First-principles data

Formula, Symmetry, Case, Method, Remark, Result, observed
In2Ga5P5As2, Cm, "arsenic-site sulfur (S_{As}) (site 2 of 2), 1 in 6", PBE+D3(BJ), doubtful: it includes the strain energy of another functional's geometry, substitutional energy 0.03 eV, -
ordered Sn0.75Ge0.25O2, C2/m, "neutral oxygen monovacancy (V_{O}) (site 1 of 3), 36-atom cell", PBEsol, -, mean radial displacement of the defect's first coordination shell (positive outward) 0.020 Å; displacement d_max of the most displaced host atom 0.395 Å, -
Hg2PI, R3m, "sheet, 3 layers", LDA, -, average DOS within approximately ±0.2 eV of the Fermi level 0.077 states/eV per atom, -
monteponite (cadmium(II) oxide), -, -, PBE, -, ν_VRH 0.341; vL (polycrystal) 4.887 km s⁻¹; vt (polycrystal) 2.398 km s⁻¹; elastic Debye temperature θD 335.3 K, Debye temperature = 415 K (cubic)
BeZnO2(1 1 0) surface, I-42d, 9.1 Å film, PBE, -, calculated electronic band gap 2.63 eV, -
CoAgSn2(0 1 0) surface, Pmn2_1, 6.9 Å film, WC, doubtful: it includes the strain energy of another functional's geometry, surface energy per unit area 0.91 J/m2, -
TiSiN2O(0 1 0) surface, Cc, 5.8 Å film, PBEsol, -, surface energy per unit area 1.59 J/m2, -
Cu3Ni, Pm-3m, "(111) surface, 8.2 Å film", AM05, -, surface energy per unit area 2.18 J/m2, -
Hf2CSi, Imm2, "silicon-site tin (Sn_{Si}), 25% Sn", r²SCAN, -, average DOS within approximately ±0.4 eV of the Fermi level 0.589 states/eV per atom, -
ordered Ga0.5Al0.5P, P-4m2, "aluminum-site zinc (Zn_{Al}), 1 in 8", MACE-MPA-0+D3(BJ) (machine-learned potential), -, substitutional energy 0.68 eV, -
rock-salt hafnium monocarbide(1 1 0) surface, Fm-3m, 9.8 Å film, r²SCAN, -, WF 3.52 eV, HfC (Fm-3m): work function = 3.4 eV
Ta2BP, -, "thin film exposing the (11-20) face, about 8 Å thick (on the ordered crystal's own axes)", PBEsol, -, cell parameter a 5.773 Å; unit-cell parameter b 6.073 Å; average distance from each atom to its closest neighbor 2.269 Å; out-of-plane distance between the outermost atoms 7.255 Å, -
SnGe4Si, Imm2, "(100) surface, 4.1 Å film, hydrogen-capped", PBE, -, electron affinity χ 3.36 eV, -
Ru11Rh, Amm2, "neutral hydrogen interstitial defect (H_{i}), 36-atom cell", r2SCAN+D3(BJ)-ATM, -, average DOS within approximately ±0.4 eV of the Fermi level 0.767 states/eV per atom, -
Si6Ge5Sn, P1, "neutral Si vacancy (site 3 of 6), 24-atom cell, from the pure elements", MACE-MPA-0 (machine-learned potential), -, formation energy E_f 1.27 eV, -
Pb2TiSnO6, Fm-3m, -, PBE, -, average volume per atom 13.2 Å³ per atom, -
NiPt, -, "thin film exposing the (110) face, about 8 Å thick ({100} on the underlying cubic axes)", PBEsol, -, magnetic moment per atom 0.47 μB/atom, -
VNbC2(10-10) surface, R-3m, 3.6 Å film, PBEsol, -, average DOS within approximately ±0.2 eV of the Fermi level 0.570 states/eV per atom, -
ordered CdS0.8Se0.2(11-20) surface, R3m, 4.2 Å film, r²SCAN, -, ionisation energy 6.12 eV, -
Sc2InGa3N6, Pm, "gallium-site tin (Sn_{Ga}) (site 3 of 3), 1 in 6", PET-MAD-S 1.6+D3(BJ) (machine-learned potential), -, substitutional energy 0.72 eV, -
GaBP2(11-20) surface, P3m1, 5.2 Å film, HSE06@PBE, -, ionisation energy 5.76 eV, -
Ga3PAsSb, P3m1, -, PBEsol, -, bulk modulus 65 GPa, -
ordered Sn0.75Ge0.25Se2, P-3m1, "two-dimensional crystal, 2 layers", PBE+D3(BJ), -, electron affinity χ 5.55 eV, -
W3GeSi5, Cm, "neutral tungsten monovacancy (V_{W}) (next to 10 Si), 27-atom cell", PBE, -, mean radial displacement of the defect's first coordination shell (positive outward) -0.061 Å; displacement d_max of the most displaced host atom 0.097 Å, -